Task: estimate the r²SCAN+rVV10 result for FeW₄N₇₀Br in P1.
Answer: rigidity modulus 5 GPa and E 14 GPa

Q: What does r²SCAN+rVV10 give for Ga₂Ba₂Se₅ in Pbca?
A: The rigidity modulus is 20 GPa and the E is 51 GPa.